DFT results

Q: What does r2SCAN+rVV10 with HSE06 band edges give for Se vacancy in SiSe2 (P21/c) (site 4e at 0.16 0.03 0.2, in the growth that favours it most) (remark: further charges may be stable)?
A: The defect formation energy at the valence band maximum (q = +2) is 0.61 eV, the defect formation energy at the valence band maximum (q = +1) is 1.68 eV and the defect formation energy at the valence band maximum (q = 0) is 1.09 eV.

Task: estimate the r2SCAN+rVV10 result for the (100) surface of Au2TiTe3 (C2/m) (ending in Au over Te).
Answer: work function φ 4.63 eV

Q: What does HSE06 give for a nitrogen atom occupying a sulfur lattice site (N_S) in Si₂SeS₃ (Cm) (2a position with (x, y, z) = (0.62, 0, 0.32)) (remark: further charges may be stable)?
A: The acceptor level (0/-) above Ev is 1.16 eV and the acceptor level (0/-) below Ec is 2.33 eV.

Q: What does r2SCAN+rVV10 give for the (101̄0) face of Cd₂SeS (P3m1) (top layer CdS, then CdSe, from the bulk band edges)?
A: The valence band maximum below the vacuum level is 6.01 eV.

Q: What does r2SCAN give for a magnesium–gallium defect pair (Mg_Ga–Gaᵢ) in beta-gallium oxide?
A: The transition level (2+/0) above Ev is 3.25 eV.

Q: What does r2SCAN give for the random-alloy phase of (GaₓAl₁₋ₓ)₂O₃ (x = 0.375) (C2/m)?
A: The heat of formation is -2.83 eV per atom.

Q: What does r2SCAN give for the (011̄) face of In₂O(PO₄) (P1̄) (top layer O, then O)?
A: The shift of the outer O atoms toward the vacuum, relative to the slab midplane is -0.57 Å.

Task: estimate the r2SCAN result for a random alloy of Co2FeAl0.25Si0.75 (Fm-3m).
Answer: V/N 11.1 A^3/atom

Q: What does r2SCAN with HSE06 band edges give for a hydrogen interstitial (Hᵢ) in β-magnesium orthosilicate?
A: The transition level (+/-) above Ev is 4.62 eV and the transition level (+/-) below Ec is 2.01 eV.

Q: What does r2SCAN with HSE06 band edges give for a zirconium atom occupying a lutetium lattice site (Zr_Lu) in LuAG (LuAG) (defect formation energy minimized over growth conditions)?
A: The defect formation energy at the valence band maximum (q = +1) is -4.26 eV, the defect formation energy at the valence band maximum (q = 0) is 0.78 eV and the defect formation energy at the valence band maximum (q = -1) is 7.17 eV.

Task: estimate the r2SCAN+rVV10 result for a small electron polaron in Te₂Se (P6₃mc) (remark: no self-trapped carrier was found).
Answer: EST 0.00 eV

Q: What does DD-RSH-CAM give for an yttrium atom occupying an aluminum lattice site (Y_Al) in sapphire (alumina)?
A: The emission linewidth at 300 K for electron capture by the +1 charge state is 0.96 eV.